Q: What does PBEsol ΔSCF on r2SCAN geometries give for the fluorine-sodium pair (F_{O}–Na_{Sn}) in tetragonal SnO (charge 0, atom: O with 3 Sn at 2.14 to 2.16 Å and 1 Na at 2.27 Å, 2.3 Å from the defect) (remark: such values missed their lab check)?
A: The E_B(O 1s) − E_B(O 1s, perfect crystal) is -0.31 eV.

Task: estimate the HSE06 ΔSCF on r2SCAN geometries result for an O atom (neighbours Ga at 1.80 Å (which has 4 O), Zn at 1.88 Å (3 O), Zn at 1.93 Å (4 O); 2.96 Å from the defect) at an O vacancy holding one H (charge +1; as H on metal; the missing O was bonded to 2 Ga and 1 Zn; nearest metals Zn at 1.9 Å, Ga at 2.0 Å, Ga at 3.1 Å, Zn at 3.3 Å and Zn at 3.5 Å) in amorphous Ga-Zn mixed oxide with a molar Ga-to-Zn ratio of 1:1 (remark: not checked against measurements; a learned potential made the glass; without the cell's charged background, about 0.2 eV higher per unit of positive charge).
Answer: core-electron binding energy shift ΔCEBE of O 1s from the O mean in the defect-free film 0.20 eV

Q: What does HSE06 ΔSCF give for an O atom (bonded to 1 Ga at 1.82 Å and 2 Zn at 2.00 to 2.05 Å; 2.6 Å from the defect's centre; 6.8 Å into the amorphous InGaZnO4 from the interface) at W on Ga's site with added H (charge +3; spin moment 1 μB; 6.8 Å into the amorphous InGaZnO4 from the interface) in a stack of amorphous InGaZnO₄ with an amorphous SiO₂ overlayer (remark: atoms' shifts narrowly missed their lab check; one small model of the interface; the mean of any spin-split line; includes a wider rearrangement of the stack; an unsure alignment)?
A: The ΔBE(O 1s) vs. the interior mean of defect-free amorphous InGaZnO₄ is 0.88 eV.

Q: What does r2SCAN ΔSCF on HSE06 geometries give for an O atom (bonded to 2 Si at 1.62 Å with an angle of 132°; 3.2 Å from the defect's centre; 3.0 Å into the amorphous SiO2 from the interface) at a Si dangling bond (backed by three Si, a model of the Pb1 centre) with added CH3 (charge 0; 0.5 Å into the amorphous SiO2 from the interface) in a stack of SiO₂ on (001)-oriented Si (remark: atoms' shifts narrowly missed their lab check; one small model of the interface)?
A: The ΔBE(O 1s) vs. the interior mean of defect-free amorphous SiO₂ is -0.22 eV.

Task: estimate the HSE06 ΔSCF result for an O atom (bonded to 2 Si at 1.59 to 1.64 Å with an angle of 168°; 2.8 Å from the defect's centre; 2.6 Å into the amorphous SiO2 from the interface at the Si face (0001) of 4H-SiC) at a Si dangling bond (backed by three C) with added SH (charge 0; 0.8 Å into the amorphous SiO2 from the interface at the Si face (0001) of 4H-SiC) in a stack of SiO2 on the polar faces of 4H-SiC (remark: atoms' shifts narrowly missed their lab check; one small model of the interface).
Answer: ΔBE(O 1s) vs. the interior mean of defect-free amorphous SiO₂ -0.93 eV

Q: What does r2SCAN ΔSCF on HSE06 geometries give for an O atom (bonded to 2 Si at 1.62 Å with an angle of 132°; 3.3 Å from the defect's centre; 2.4 Å into the amorphous SiO2 from the interface) at a Si dangling bond (backed by three Si, a centre of the Pb family) with added F (charge 0; 0.1 Å into the Si0.75Ge0.25 from the interface) in a stack of SiO₂/Si₀.₇₅Ge₀.₂₅(110) strained to Si (remark: atoms' shifts narrowly missed their lab check; one small model of the interface)?
A: The O 1s chemical shift relative to the same atom in the absence of the defect is -0.07 eV.

Task: estimate the PBEsol ΔSCF on HSE06 geometries result for an O atom (bonded to 1 P at 1.60 Å and 1 Ge at 1.75 Å with an angle of 141°; bonded to the added P; 3.5 Å into the amorphous GeO2 from the interface) at a Ge dangling bond (backed by three O) with P in place of the Ge (charge 0; 5.1 Å into the amorphous GeO2 from the interface) in a stack of nitrided GeO₂ layer on (001)-oriented Ge (remark: atoms' shifts narrowly missed their lab check; one small model of the interface).
Answer: ΔBE(O 1s) vs. the interior mean of defect-free amorphous GeO₂ 0.02 eV, initial-state component of the O 1s binding-energy shift, referenced to the average peak position inside the pristine a-GeO₂ 0.00 eV and final-state term in ΔE_B(O 1s), taking the interior mean of the defect-free amorphous GeO₂ as zero 0.02 eV

Q: What does HSE06 ΔSCF give for an O atom (bonded to 1 N at 1.54 Å and 2 Al at 1.79 to 1.80 Å; bonded to the added N; 4.3 Å into the amorphous Al2O3 from the interface) at an O vacancy with added N (charge +1; 5.2 Å into the amorphous Al2O3 from the interface) in a stack of amorphous In₃GaZn₂O₈ with an amorphous Al₂O₃ overlayer (remark: atoms' shifts narrowly missed their lab check; one small model of the interface; includes a wider rearrangement of the stack)?
A: The ΔBE(O 1s) vs. the interior mean of defect-free amorphous Al₂O₃ is 1.35 eV.